Calculations on gaseous Ir(dmae)2⁻ (singlet, anion of: bis(2-dimethylaminoethoxo)iridium) with ωB97X-D3(BJ) (remark: more diffuse functions might bind the anion more; the ion is at best metastable) yield a ZPE correction of 7.883 eV.

With ωB97X-D3(BJ), we obtain for gaseous CF3C≡CF⁺ (doublet, cation of: tetrafluoropropyne) a ZPE correction of 0.719 eV, a lowest harmonic vibrational frequency of 94 cm^-1 and a highest harmonic frequency ω_max of 2352 cm^-1.

With ωB97X-D3(BJ), we obtain for gaseous Pt(acac)2⁺ (doublet, cation of: bis(acetylacetonato)platinum) a ZPE correction of 6.204 eV.

Calculations on gaseous Li(Me-amd)⁺ (doublet, cation of: (N,N'-dimethylacetamidinato)lithium) with ωB97X-D3(BJ) yield a ZPE correction of 3.569 eV.

Calculations on gaseous SbO2⁺ (triplet, cation of: antimony dioxide) with ωB97X-D3(BJ) (remark: a ground state's spin is unsure) yield a ZPE correction of 0.097 eV.

Calculations on gaseous GeCl3(NMe2) (name: trichloro(dimethylamino)germane) with ωB97X-D3(BJ) yield a ZPE correction of 2.384 eV.

Calculations on gaseous Si(CH2SiMe3)(OMe)3 (name: trimethoxy(trimethylsilylmethyl)silane) with ωB97X-D3(BJ) yield a ZPE correction of 7.325 eV.

Calculations on gaseous Rh(CNMe)⁻ (singlet, anion of: (methyl isocyanide)rhodium) with ωB97X-D3(BJ) yield a ZPE correction of 1.261 eV, a lowest harmonic vibrational frequency of 72 cm^-1 and a highest harmonic frequency ω_max of 3070 cm^-1.